## BiSrBS4 in C2/m, -1.2% biaxial strain in the (100) plane
r²SCAN results
lattice constant a: 14.58 Å
b-axis length: 6.125 Å
lattice parameter c: 7.501 Å
ρ_calc: 4.413 g/cm3
nearest-neighbor distance averaged over all atoms: 2.189 Å
minimum distance from B to its nearest neighbors: 1.794 Å